Simulation summary

When the band of the antisymmetric Si-O stretch of O bonded to two Si (the higher in wavenumber of 2 such; one mode per cell) on (101) surface of low cristobalite (SiO₂) carrying 2.4 Me3SiO and 2.4 OH groups per nm² (computational cell 1.6 nm² in area) is calculated with rev-vdW-DF2 (remark: one of several forms of this termination), the mean length of the stretching bonds is 1.637 Å.
When the band of the antisymmetric Si-Cl stretch of Cl bonded to Si (one mode per cell) at the reacting site after the step SiCl2(g) → SiCl2* (at the two atoms of one dimer (bare Si and bare Si)) on pristine Si(001)(2×1) (computational cell 2.4 nm² in area) is calculated with r²SCAN+rVV10 (remark: the product may have lower forms), the mean length of the stretching bonds is 2.046 Å and the Cartesian force constant between the bond's two atoms (along the bond) is 15.1 eV/Å².
We ran rev-vdW-DF2 on the band of the O-H stretch of weakly hydrogen-bonded OH bonded to Hf (the higher in wavenumber of 2 such; one mode per cell) at the reacting site after the step O-H* + HfI4 → O-HfI3* + HI on hydroxylated monoclinic HfO₂(1̄11) with terminal and bridging OH densities of 2.3 and 2.3 nm⁻² respectively (computational cell 1.3 nm² in area) (remark: the product may have lower forms) and found that its mean length of the stretching bonds is 0.974 Å.
When the band of the Si-N stretch of NH2 bonded to Si (mixed with the motion of the slab's own bonds; wag of NH2 bonded to Si; 6 modes per cell) on Si₃N₄ (amorphous, surface NH₂: 4.3 nm⁻², surface NH: 4.3 nm⁻²) (computational cell 1.2 nm² in area) is calculated with rev-vdW-DF2 (remark: one small patch, and a learned potential made the glass), the mean length of the stretching bonds is 1.743 Å.
When the band of the O-H stretch of hydrogen-bonded OH bonded to two Al (one mode per cell) at the reacting site before the step O-H* + SiMe3Cl → O-SiMe3* + HCl on α-Al₂O₃(0001) (hydroxylated, bridging OH: 15.3 nm⁻²) (computational cell 1.4 nm² in area) is calculated with GGA-PBEsol, the mean length of the stretching bonds is 0.989 Å.